Calculated properties

We ran RPBE//rev-vdW-DF2 on Mo(CH₂CHCH₂)₃ adsorbed on the Mo(110) surface (remark: the same calculation in rev-vdW-DF2 missed its lab check) and found that its formation energy with Mo(s), CH₄(g) and H₂(g) as reference states is 9.35 eV.

When wurtzite AlN co-doped with Zn (8.33% of cation sites) and Zr (8.33% of cation sites) (film orientation (0001), -3% biaxial strain, Al₄₀Zn₄Zr₄N₄₈ simulation cell, one quasi-random structure) is calculated with LDA (remark: not checked against measurements), the cell length a is 3.052 Å and the c-axis length is 5.085 Å.

When the gas-phase dissociation Mo(OMe)3 → Mo(OMe)2 + OCH3 is calculated with ωB97M-V//ωB97X-D3(BJ) (remark: not checked against measurements; a ground state's spin is unsure), the energy required to break the bond at T = 0 K is 3.83 eV.

When N occupying the oxygen site in a-InGaZnO₄ cooled from the melt at 270 K/ps (original local environment of the O site: 1 Ga at 1.84 Å, 2 Zn at 1.98 and 2.15 Å, 1 In at 2.20 Å) is calculated with HSE06 (relaxed in HSE06) (remark: a learned potential made the glass; not checked against measurements, and a related check on crystals missed; one site in one model), the effective electron–electron correlation energy U is 0.27 eV.

When interstitial Ni in 4H-SiC in P63mc (4H polytype, charge +1, spin 1/2, about Cs symmetry, nucleus: Ni with 4 C at 1.90 to 2.07 Å and 6 Si at 2.22 to 2.37 Å, part of the defect and with the most spin) is calculated with PBEsol on HSE06 geometries (remark: transition-metal guests' couplings missed their lab check; much of the isotropic part may be the PAW potential's error; the orbital term is left out, and may be large), the isotropic ⁶¹Ni hyperfine interaction is 20.8 MHz.

We ran HSE06 on an O vacancy near the interface of Hf₀.₅Zr₀.₅O₂/SiO₂ on Si(001) (0.1 Å into the amorphous Hf0.5Zr0.5O2 from interface 3, the second interface of SiO2 with Hf0.5Zr0.5O2, at a site bonded to 1 Si + 1 Zr) (remark: one site in one model; one charge is only metastable; this method missed its lab check; includes rebonding) and found that its mass-weighted atomic displacement on charge capture or emission, ΔQ (+1/0) is 10.9 amu^½ Å.

We ran transition-state theory on PBEsol with r2SCAN+rVV10's prefactor on a single Cu adatom at a close-packed step on Cu(100) with Ge in every other edge site (remark: the same calculation in r2SCAN+rVV10 missed its lab check on barriers; the added element's arrangement is assumed) and found that its interlayer mass-transport rate per path, hopping mechanism, downward, at 25 °C is 0.25 s⁻¹, its interlayer mass-transport rate per path, hopping mechanism, downward, at 100 °C is 110 s⁻¹, its interlayer mass-transport rate per path, hopping mechanism, downward, at 250 °C is 120000 s⁻¹ and its interlayer mass-transport rate per path, hopping mechanism, downward, at 400 °C is 5.7e+06 s⁻¹.

We ran HSE06 + Boltzmann transport with a constant mean free path on La3In4Ge in I4/mcm (r2SCAN structure) (remark: the same calculation in r2SCAN missed its lab check; the mean Hall coefficient's sign depends on the scattering that is assumed) and found that its ordinary RH at 295 K (H ∥ a, low-field limit, negative if electron-like) is -1.64 ×10⁻¹⁰ m³/C, its ordinary weak-field Hall coefficient at 295 K with the field along the c axis (negative for electron-like carriers) is 1.87 ×10⁻¹⁰ m³/C and its direction-averaged initial slope dρ_H/dB of the ordinary Hall resistivity at 295 K (negative if electron-like) is -0.471 ×10⁻¹⁰ m³/C.

We ran r2SCAN+rVV10 on the reaction Si-OH + H2O → Si-OH + H2O of one molecule with one Si-OH bond in amorphous SiO₂ containing one OH for every six silicon atoms (simulated as Si₃₆O₇₅H₆) (at one 1.61 Å bond picked for a low transition state, with the attacked Si bonded to 4 O, and the leaving O to 1 H and 1 Si at an angle of 120° to the bond, in the product) (remark: the glass is a bond-switching model) and found that its net atomic charge on the attacked Si (Bader) is 3.26 e and its Bader charge of the oxygen from the molecule is -1.45 e.

We ran HSE06 (partly with r2SCAN force constants) + T-matrix and Boltzmann transport on hydrogen incorporated on the phosphorus sublattice (H_P) in zincblende boron monophosphide in F4̄3m, cubic (charge q = 0, with off-site relaxation of H, n_def = 1×10²⁰ cm⁻³) (remark: the same calculation in r2SCAN missed its lab check; from a small supercell, whose images affect the defect strongly) and found that its average phonon-defect scattering rate at 1.5 THz due to force-constant changes only is 0.24 ns⁻¹, its average phonon-defect scattering rate at 2 THz due to force-constant changes only is 0.89 ns⁻¹, its average phonon-defect scattering rate at 3 THz due to force-constant changes only is 15 ns⁻¹, its average phonon-defect scattering rate at 4 THz due to force-constant changes only is 120 ns⁻¹, its average phonon-defect scattering rate at 6 THz due to force-constant changes only is 170 ns⁻¹ and its average phonon-defect scattering rate at 8 THz due to force-constant changes only is 150 ns⁻¹.

We ran r²SCAN on an O vacancy in the near-interface region of SiO₂ on polar-face GaN (depth 5.8 Å in a-SiO₂ from interface 1 with the Ga face (0001) of GaN, site with 2 Si neighbours) (remark: one site in one model; a metastable level in HSE06; includes a wider rearrangement of the stack; not converged with the cell's size; the same calculation in HSE06 missed its lab check) and found that its thermodynamic charge transition level ε(+1/0) referenced to the GaN valence band maximum is 1.09 eV.

When perovskite RbTaO3 (stress-free, space group Amm2, pseudocubic axes a ≤ b ≤ c) is calculated with PBEsol on r2SCAN+rVV10 geometries (remark: not checked against measurements; one mode may be slightly unstable), the mean Born dynamical charge of oxygen in the a direction is -3.31 e, the ⟨Z*bb⟩ of O is -3.18 e and the mean Born effective charge Z*cc of O is -3.14 e.

We ran HSE06 on yttrium incorporated on the hafnium sublattice (Y_Hf) in monoclinic hafnium dioxide in P2₁/c, monoclinic (total magnetic moment 2 μB for q = +1 and 1 μB for q = 0) (remark: the same atoms are lower as another defect; such values missed their lab check) and found that its effective phonon frequency ħΩ for charge state +1 in the +1/0 configuration coordinate diagram is 22 meV, its Franck–Condon shift dFC in charge state 0, from the geometry of charge state +1 is 1.25 eV, its SHR in charge state 0, from the geometry of charge state +1 is 44, its effective phonon frequency ħΩ for charge state 0 in the +1/0 configuration coordinate diagram is 24 meV and its PL FWHM (0 K, electron capture, initial charge +1) is 0.46 eV.

When the fluorine-on-oxygen substitutional defect in amorphous indium-gallium-zinc oxide (In:Ga:Zn molar ratio of 1:3:2) (charge -1, as a fluoride ion, with two electrons trapped near it, with F bonded to Ga at 1.89 Å, Ga at 2.30 Å) is calculated with r²SCAN (remark: a learned potential made the glass; the ion has left its site, so it's more like an interstitial near a neutral vacancy), the highest harmonic LVM wavenumber of the defect in a rigid host is 442 1/cm and the Bader charge of that F is -0.80 e.

We ran r²SCAN on wurtzite AlN in which Ca replaces 4.17% of the cations and O replaces 4.17% of the anions (zero stress, single Al₄₆Ca₂N₄₆O₂ SQS, homogeneous polarization switching via the nonpolar h-BN-like phase) (remark: the same calculation in r2SCAN+rVV10 missed its lab check; real films switch at far lower fields) and found that its forward intrinsic coercive field (maximum-slope estimate from the switching path) is 29.6 MV/cm and its Ec,int from the path's maximum slope, backward direction is 30.2 MV/cm.

We ran HSE06 on V_Ti in free-standing monolayer TiS₃ and found that its stable charge state at midgap Fermi level is 0.00 e, its q_max (stable charge states) is 0.00 e and its minimum stable defect charge q_min is -1 e.